Simulation summary

Formula; Symmetry; System; Theory; Remark; Result
ZrTiN; Cmmm, no. 65; uniaxially strained by +2% along [010], zero transverse strain; PET-OMAD-S (machine-learned potential); -; "strain energy 5.613 meV per atom; uniaxial stress (+ tensile, − compressive) 6.338 GPa"
FeAsS; P21/c; -1% biaxial strain in the (100) plane; PET-MAD-S 1.6 (machine-learned potential); -; "strain energy 3.328 meV per atom; average of the two in-plane principal stresses (tension taken as positive) -3.884 GPa"
ZrTi3NbN5; I4mm; +2.4% biaxial strain in the (001) plane, other dimensions held; CHGNet 0.3.0 (machine-learned potential); -; "strain energy 17.34 meV per atom; average of the two in-plane principal stresses (tension taken as positive) 10.67 GPa"
CsSnBr2I; Amm2, no. 38; +1% uniaxial strain parallel to [001]; PET-MAD-S 1.6 (machine-learned potential); -; "strain energy 0.314 meV per atom; uniaxial stress (+ tensile, − compressive) 0.236 GPa"
Bi2Se3; Pnma, no. 62; (100) plane strained biaxially by +2%; PBE+D3(BJ); -; "strain energy 5.082 meV per atom; average of the two in-plane principal stresses (tension taken as positive) 1.454 GPa"
Heusler MnFe2Si; -; +1.2% uniaxial strain parallel to [111]; MACE-MPA-0 (machine-learned potential); -; "strain energy 1.670 meV per atom; uniaxial stress (+ tensile, − compressive) 4.048 GPa"
ordered Sn0.5Ge0.5; R3m, no. 160; +1.5% (0001) biaxial strain, out-of-plane dimension fixed; PET-MAD-S 1.6 (machine-learned potential); -; "strain energy 4.558 meV per atom; average of the two in-plane principal stresses (tension taken as positive) 1.616 GPa"
ordered SnS1.5Se0.5; Imm2, no. 44; (001) plane strained biaxially by +0.75%; DFT (PBEsol); -; "strain energy 0.428 meV per atom; average of the two in-plane principal stresses (tension taken as positive) 0.498 GPa"
GaAsP2; -; sheet, -0.75% uniaxial strain along a shortest lattice vector; DFT (PBE); -; "strain energy 0.488 meV per atom; 2D uniaxial stress σ (positive in tension) -0.585 N/m"
ScB2N3; Cm, no. 8; (001) plane strained biaxially by +1%; SevenNet-0 (machine-learned potential); -; "strain energy 1.733 meV per atom; average of the two in-plane principal stresses (tension taken as positive) 3.194 GPa"
ordered GeAs0.5P0.5; -; ultrathin sheet, in-plane ε_xx = ε_yy = +3%; SevenNet-0 (machine-learned potential); -; "strain energy 8.569 meV per atom; mean in-plane 2D stress (positive = tensile) 1.311 N/m"
Fe2CoPdNi4; C2/m, no. 12; -1.5% uniaxial strain parallel to [010]; EAM (force field); -; "strain energy 0.644 meV per atom; uniaxial stress (+ tensile, − compressive) -1.101 GPa"
LaYN2; C2/m, no. 12; [010], [001] shear strain component = +2.25%; DFT (PBE); -; "strain energy 2.265 meV per atom; tangential stress 1.920 GPa"
ordered Ge0.25Si0.75; Pmn21, no. 31; (010) plane strained biaxially by -1.5%; Tersoff (force field); -; "strain energy 5.835 meV per atom; average of the two in-plane principal stresses (tension taken as positive) -3.041 GPa"
W2SSe3; P2/m; +1% biaxial strain in the (001) plane; optB88-vdW; -; "strain energy 2.902 meV per atom; average of the two in-plane principal stresses (tension taken as positive) 2.205 GPa"
ScBi2AlO6; R3, no. 146; (0001) plane strained biaxially by +2%; SCAN; -; "strain energy 9.973 meV per atom; average of the two in-plane principal stresses (tension taken as positive) 6.585 GPa"
ordered Sn0.5Ge0.5Se; -; ultrathin sheet, +0.8% in-plane uniaxial strain perpendicular to the shortest lattice vector; DFT (PBEsol); -; "strain energy 0.128 meV per atom; 2D uniaxial stress σ (positive in tension) 0.157 N/m"
MoSeTe; P-3m1, no. 164; (0001) plane strained biaxially by +1.5%; rev-vdW-DF2; -; "strain energy 5.122 meV per atom; average of the two in-plane principal stresses (tension taken as positive) 2.509 GPa"
ordered ZnS0.8Te0.2; I-4m2, no. 119; (001) plane strained biaxially by -1.5%; DFT-LDA; -; "strain energy 2.988 meV per atom; average of the two in-plane principal stresses (tension taken as positive) -1.473 GPa"
Ag3Al5; Amm2; +2.25% uniaxial strain along [001]; EAM (force field); -; "strain energy 1.777 meV per atom; uniaxial stress (+ tensile, − compressive) 1.364 GPa"
SrZrO3; Pnma, no. 62; +1.5% uniaxial strain parallel to [010]; PET-OMat-S+D3(BJ) (machine-learned potential); -; "strain energy 2.191 meV per atom; uniaxial stress (+ tensile, − compressive) 3.314 GPa"
CoNi4Si10; C2/m, no. 12; uniaxially strained by +3% along [010], zero transverse strain; MACE-MPA-0 (machine-learned potential); -; "strain energy 8.768 meV per atom; uniaxial stress (+ tensile, − compressive) 6.697 GPa"
ScInAl4N6; Cm, no. 8; (001) plane strained biaxially by +3%; DFT (PBE); -; "strain energy 21.32 meV per atom; average of the two in-plane principal stresses (tension taken as positive) 9.156 GPa"
cubic InN; -; (001) plane strained biaxially by -1.5%; GFN1-xTB (tight binding); -; "strain energy 2.601 meV per atom; average of the two in-plane principal stresses (tension taken as positive) -1.607 GPa"
ZnWO4; P2/c; +1.5% shear strain between [100] and [010]; DFT (PBEsol); -; "strain energy 0.250 meV per atom; tangential stress 0.483 GPa"
MnFeNi2; Pmmm, no. 47; [010], [001] shear strain component = +3.6%; PET-OMat-S (machine-learned potential); "not the ground state; doubtful: it relaxed to a cell whose proportions differ from the given one's by over 8%"; "strain energy 5.009 meV per atom; tangential stress 3.783 GPa"
ordered Sn0.3Ge0.4Si0.3; Cm, no. 8; -3% (001) biaxial strain, out-of-plane dimension fixed; MACE-MPA-0 (machine-learned potential); -; "strain energy 20.47 meV per atom; average of the two in-plane principal stresses (tension taken as positive) -4.632 GPa"
GaBP2; P-4m2, no. 115; (001) plane strained biaxially by -2%; DFT (PBE); -; "strain energy 9.453 meV per atom; average of the two in-plane principal stresses (tension taken as positive) -4.675 GPa"
Sc2AlN3; Immm, no. 71; (001) plane strained biaxially by +1.5%; CHGNet 0.3.0+D3(BJ) (machine-learned potential); -; "strain energy 4.793 meV per atom; average of the two in-plane principal stresses (tension taken as positive) 5.050 GPa"
Ga2AlN3; Cm, no. 8; +1.5% uniaxial strain parallel to [100]; PET-MAD-S 1.6 (machine-learned potential); -; "strain energy 2.425 meV per atom; uniaxial stress (+ tensile, − compressive) 4.479 GPa"
ordered GaTe0.5Se0.5; P-3m1, no. 164; +1.5% uniaxial strain parallel to [1-100]; r2SCAN+rVV10; -; "strain energy 1.469 meV per atom; uniaxial stress (+ tensile, − compressive) 1.189 GPa"
NbWO4; Cmmm, no. 65; -1.6% uniaxial strain parallel to [100]; DFT (r2SCAN); -; "strain energy 5.553 meV per atom; uniaxial stress (+ tensile, − compressive) -9.710 GPa"